Simulation summary

compound, symmetry, theory, result
Rh₆La₂P, Fm3̄m, DFT-r2SCAN, formation energy -0.79 eV atom⁻¹
Li2Mg2NiRhIn2, P-4m2, DFT-r2SCAN, ⟨q_Bader⟩(Li) 0.84 e; ⟨q_Bader⟩(Mg) 1.50 e; ⟨q_Bader⟩(Ni) -1.42 e; ⟨q_Bader⟩(Rh) -2.07 e; ⟨q_Bader⟩(In) -0.60 e
Dy₂KCl₇, P2₁/c, r2SCAN+rVV10, K 3p orbital occupancy per atom 6.0; K 3p-band center vs. VBM (occupied states) -11.22 eV; Dy 5d orbital occupancy per atom 1.7; Cl 3p orbital occupancy per atom 5.5; Cl 3p-band center vs. VBM (occupied states) -1.36 eV
PdZnLa₂O₆, P2₁/c, DFT-r2SCAN, La-site Vzz -11.4 ×10²¹ V/m²; ηQ(La) 0.35; size of the La NMR quadrupolar coupling CQ 56.7 MHz; frequency of the uppermost La NQR line 12.0 MHz; Zn-site Vzz -0.41 ×10²¹ V/m²; ηQ(Zn) 0.22
LaIrSi, P213, DFT-r2SCAN, ⟨q_Bader⟩(La) 1.57 e; ⟨q_Bader⟩(Ir) -2.41 e; ⟨q_Bader⟩(Si) 0.83 e
GaAuLa, C2/m, DFT-r2SCAN, La-site Vzz 3.24 ×10²¹ V/m²; ηQ(La) 0.82; size of the La NMR quadrupolar coupling CQ 16.2 MHz; frequency of the uppermost La NQR line 3.21 MHz; Ga-site Vzz 5.94 ×10²¹ V/m²; ηQ(Ga) 0.24
EuSO₅H, P2₁/c, DFT-r2SCAN, density-of-states mass of conduction electrons 18 m_e; conduction band effective density of states Nc at 300 K 1.9e+21 cm⁻³; separation between the lowest conduction band and the next one of the same spin 0.00 eV; energy distance to the bottom of the conduction band of opposite spin 3.89 eV; hole effective mass mh* 11 m_e; hole density-of-states effective mass 11 m_e
Ti₄C₂SbS, P6̄m2, DFT-r2SCAN, atomic volume 13.7 Å³/atom
PdNi₉Sb₂, P4/mmm, DFT-r2SCAN, Pd-site Vzz -1.49 ×10²¹ V/m²; ηQ(Pd) 0.00; size of the Pd NMR quadrupolar coupling CQ 23.7 MHz; frequency of the uppermost Pd NQR line 7.11 MHz; Sb-site Vzz 0.25 ×10²¹ V/m²; ηQ(Sb) 0.00
LaLiSe₂, R3̄m, r2SCAN+SOC, magnitude of the valence-band spin splitting 0.00 meV; coefficient α of the SOC-induced valence-band spin splitting 0.00 eV Å; CB spin splitting 0.00 meV; k-linear conduction-band spin-splitting coefficient 0.00 eV Å
Ca4GeP, P4/mmm, DFT-r2SCAN, Ca–P nearest-neighbor distance 3.02 Å; Ca–Ge nearest-neighbor distance 3.04 Å
MnNiCuTe₃, P2₁/m, r2SCAN+rVV10, size of the Ni NMR quadrupolar coupling CQ 4.79 MHz; frequency of the uppermost Ni NQR line 2.42 MHz; Mn-site Vzz -1.38 ×10²¹ V/m²; ηQ(Mn) 0.30; size of the Mn NMR quadrupolar coupling CQ 11.0 MHz; frequency of the uppermost Mn NQR line 3.25 MHz